Computed values

scalar-relativistic r2SCAN run on an isolated pair of neutral Nb and Ru atoms, lowest electronic state found finished: relative energy E_rel of the second-lowest vs. the lowest electronic configuration found at 0.3 Å = 0.33 eV, relative energy E_rel of the second-lowest vs. the lowest electronic configuration found at 0.35 Å = 0.78 eV, relative energy E_rel of the second-lowest vs. the lowest electronic configuration found at 0.4 Å = 0.20 eV, relative energy E_rel of the second-lowest vs. the lowest electronic configuration found at 0.45 Å = 0.13 eV, relative energy E_rel of the second-lowest vs. the lowest electronic configuration found at 0.5 Å = 0.33 eV, relative energy E_rel of the second-lowest vs. the lowest electronic configuration found at 0.6 Å = 0.72 eV
scalar-relativistic r2SCAN run on an isolated pair of neutral V and Co atoms, lowest electronic state found finished: relative energy E_rel of the second-lowest vs. the lowest electronic configuration found at 0.9 Å = 0.01 eV, relative energy E_rel of the second-lowest vs. the lowest electronic configuration found at 1 Å = 0.01 eV, relative energy E_rel of the second-lowest vs. the lowest electronic configuration found at 1.1 Å = 0.01 eV, relative energy E_rel of the second-lowest vs. the lowest electronic configuration found at 1.2 Å = 0.18 eV, relative energy E_rel of the second-lowest vs. the lowest electronic configuration found at 1.3 Å = 0.27 eV, relative energy E_rel of the second-lowest vs. the lowest electronic configuration found at 1.4 Å = 0.33 eV
scalar-relativistic r2SCAN run on pair of neutral Sc and Br atoms in vacuum, lowest electronic state identified finished: relative energy E_rel of the second-lowest vs. the lowest electronic configuration found at 0.9 Å = 0.19 eV, relative energy E_rel of the second-lowest vs. the lowest electronic configuration found at 1 Å = 0.25 eV, relative energy E_rel of the second-lowest vs. the lowest electronic configuration found at 1.1 Å = 0.20 eV, relative energy E_rel of the second-lowest vs. the lowest electronic configuration found at 1.2 Å = 0.32 eV, relative energy E_rel of the second-lowest vs. the lowest electronic configuration found at 1.3 Å = 0.05 eV, relative energy E_rel of the second-lowest vs. the lowest electronic configuration found at 1.4 Å = 0.34 eV
scalar-relativistic r2SCAN run on pair of neutral Br and Hg atoms in vacuum, lowest electronic state identified finished: relative energy E_rel of the second-lowest vs. the lowest electronic configuration found at 0.35 Å = 0.30 eV, relative energy E_rel of the second-lowest vs. the lowest electronic configuration found at 0.4 Å = 0.44 eV, relative energy E_rel of the second-lowest vs. the lowest electronic configuration found at 0.45 Å = 0.67 eV, relative energy E_rel of the second-lowest vs. the lowest electronic configuration found at 0.5 Å = 0.36 eV, relative energy E_rel of the second-lowest vs. the lowest electronic configuration found at 0.6 Å = 0.90 eV
scalar-relativistic r2SCAN run on pair of neutral O and Na atoms in vacuum, lowest electronic state identified finished: relative energy E_rel of the second-lowest vs. the lowest electronic configuration found at 1.6 Å = 0.58 eV
scalar-relativistic r2SCAN run on pair of neutral Mg and Hg atoms in vacuum, lowest electronic state identified finished: relative energy E_rel of the second-lowest vs. the lowest electronic configuration found at 1.3 Å = 0.38 eV, relative energy E_rel of the second-lowest vs. the lowest electronic configuration found at 1.4 Å = 0.20 eV, relative energy E_rel of the second-lowest vs. the lowest electronic configuration found at 1.5 Å = 0.04 eV, relative energy E_rel of the second-lowest vs. the lowest electronic configuration found at 1.6 Å = 0.10 eV, relative energy E_rel of the second-lowest vs. the lowest electronic configuration found at 1.8 Å = 0.37 eV, relative energy E_rel of the second-lowest vs. the lowest electronic configuration found at 2 Å = 0.64 eV
scalar-relativistic r2SCAN run on an isolated pair of neutral Zn and Zr atoms, lowest electronic state found finished: relative energy E_rel of the second-lowest vs. the lowest electronic configuration found at 2.2 Å = 0.57 eV, relative energy E_rel of the second-lowest vs. the lowest electronic configuration found at 2.4 Å = 0.36 eV, relative energy E_rel of the second-lowest vs. the lowest electronic configuration found at 2.6 Å = 0.23 eV
scalar-relativistic r2SCAN run on pair of neutral P and As atoms in vacuum, lowest electronic state identified finished: relative energy E_rel of the second-lowest vs. the lowest electronic configuration found at 0.3 Å = 0.56 eV, relative energy E_rel of the second-lowest vs. the lowest electronic configuration found at 0.35 Å = 0.13 eV, relative energy E_rel of the second-lowest vs. the lowest electronic configuration found at 0.5 Å = 0.74 eV, relative energy E_rel of the second-lowest vs. the lowest electronic configuration found at 0.6 Å = 0.07 eV, relative energy E_rel of the second-lowest vs. the lowest electronic configuration found at 0.7 Å = 0.81 eV
scalar-relativistic r2SCAN run on an isolated pair of neutral Ca and Ba atoms, lowest electronic state found finished: relative energy E_rel of the second-lowest vs. the lowest electronic configuration found at 0.25 Å = 0.82 eV, relative energy E_rel of the second-lowest vs. the lowest electronic configuration found at 0.3 Å = 0.23 eV, relative energy E_rel of the second-lowest vs. the lowest electronic configuration found at 0.5 Å = 0.14 eV, relative energy E_rel of the second-lowest vs. the lowest electronic configuration found at 1.1 Å = 0.31 eV, relative energy E_rel of the second-lowest vs. the lowest electronic configuration found at 1.2 Å = 0.99 eV, relative energy E_rel of the second-lowest vs. the lowest electronic configuration found at 1.3 Å = 0.18 eV
scalar-relativistic r2SCAN run on pair of neutral Hf and Ir atoms in vacuum, lowest electronic state identified finished: relative energy E_rel of the second-lowest vs. the lowest electronic configuration found at 1 Å = 0.13 eV, relative energy E_rel of the second-lowest vs. the lowest electronic configuration found at 1.1 Å = 0.28 eV, relative energy E_rel of the second-lowest vs. the lowest electronic configuration found at 1.2 Å = 0.04 eV, relative energy E_rel of the second-lowest vs. the lowest electronic configuration found at 1.3 Å = 0.22 eV, relative energy E_rel of the second-lowest vs. the lowest electronic configuration found at 1.4 Å = 0.49 eV, relative energy E_rel of the second-lowest vs. the lowest electronic configuration found at 1.5 Å = 0.77 eV
scalar-relativistic r2SCAN run on pair of neutral S and Y atoms in vacuum, lowest electronic state identified finished: relative energy E_rel of the second-lowest vs. the lowest electronic configuration found at 1 Å = 0.60 eV, relative energy E_rel of the second-lowest vs. the lowest electronic configuration found at 1.2 Å = 0.27 eV, relative energy E_rel of the second-lowest vs. the lowest electronic configuration found at 1.3 Å = 0.28 eV, relative energy E_rel of the second-lowest vs. the lowest electronic configuration found at 1.4 Å = 0.12 eV
scalar-relativistic r2SCAN run on pair of neutral He and Fe atoms in vacuum, lowest electronic state identified finished: relative energy E_rel of the second-lowest vs. the lowest electronic configuration found at 0.05 Å = 0.18 eV, relative energy E_rel of the second-lowest vs. the lowest electronic configuration found at 0.1 Å = 0.19 eV, relative energy E_rel of the second-lowest vs. the lowest electronic configuration found at 0.125 Å = 0.20 eV, relative energy E_rel of the second-lowest vs. the lowest electronic configuration found at 0.15 Å = 0.17 eV, relative energy E_rel of the second-lowest vs. the lowest electronic configuration found at 0.2 Å = 0.37 eV, relative energy E_rel of the second-lowest vs. the lowest electronic configuration found at 0.25 Å = 0.65 eV
scalar-relativistic r2SCAN run on pair of neutral Ag and Lu atoms in vacuum, lowest electronic state identified finished: relative energy E_rel of the second-lowest vs. the lowest electronic configuration found at 0.9 Å = 0.87 eV, relative energy E_rel of the second-lowest vs. the lowest electronic configuration found at 1 Å = 0.95 eV, relative energy E_rel of the second-lowest vs. the lowest electronic configuration found at 1.1 Å = 0.73 eV, relative energy E_rel of the second-lowest vs. the lowest electronic configuration found at 1.2 Å = 0.48 eV, relative energy E_rel of the second-lowest vs. the lowest electronic configuration found at 1.3 Å = 0.22 eV, relative energy E_rel of the second-lowest vs. the lowest electronic configuration found at 1.4 Å = 0.03 eV
scalar-relativistic r2SCAN run on pair of neutral Si and Cs atoms in vacuum, lowest electronic state identified finished: relative energy E_rel of the second-lowest vs. the lowest electronic configuration found at 0.9 Å = 0.01 eV, relative energy E_rel of the second-lowest vs. the lowest electronic configuration found at 1 Å = 0.74 eV, relative energy E_rel of the second-lowest vs. the lowest electronic configuration found at 1.1 Å = 0.02 eV, relative energy E_rel of the second-lowest vs. the lowest electronic configuration found at 1.2 Å = 0.86 eV, relative energy E_rel of the second-lowest vs. the lowest electronic configuration found at 2.2 Å = 0.63 eV, relative energy E_rel of the second-lowest vs. the lowest electronic configuration found at 2.4 Å = 0.04 eV
scalar-relativistic r2SCAN run on pair of neutral P and Zr atoms in vacuum, lowest electronic state identified finished: relative energy E_rel of the second-lowest vs. the lowest electronic configuration found at 1.8 Å = 0.59 eV, relative energy E_rel of the second-lowest vs. the lowest electronic configuration found at 2 Å = 0.51 eV
scalar-relativistic r2SCAN run on pair of neutral Be and Ca atoms in vacuum, lowest electronic state identified finished: relative energy E_rel of the second-lowest vs. the lowest electronic configuration found at 1.6 Å = 0.68 eV, relative energy E_rel of the second-lowest vs. the lowest electronic configuration found at 1.8 Å = 0.72 eV, relative energy E_rel of the second-lowest vs. the lowest electronic configuration found at 2 Å = 0.22 eV, relative energy E_rel of the second-lowest vs. the lowest electronic configuration found at 2.2 Å = 0.29 eV, relative energy E_rel of the second-lowest vs. the lowest electronic configuration found at 2.4 Å = 0.49 eV, relative energy E_rel of the second-lowest vs. the lowest electronic configuration found at 2.6 Å = 0.08 eV